DFT results

| crystal | symmetry | case | functional | volume [Å³ per atom] |
|---|---|---|---|---|
| SrCaO4 | C2, #5 | ε_biax = +3% in the (001) plane | DFT-r2SCAN | 14.4 |